First-principles data

formula, case, functional, remark, infrared band strength per cell for out-of-plane polarisation [km/mol]
α-cristobalite SiO2(101) with 4.9 single silanols per nm², "band of the Si-O stretch of O bonded to Hf and Si (one mode per cell) at the reacting site after the step Hf-O-H* + InMe3 → Hf-O-InMe2* + CH4 (earlier: HfCl4 binds at O-H and loses Cl as HCl, then H2O replaces the grafted group's Cl with OH, releasing HCl (three times)), 1.6 nm² cell", GGA-PBEsol, not checked against measurements; noisy force constants; the product may have lower forms, 290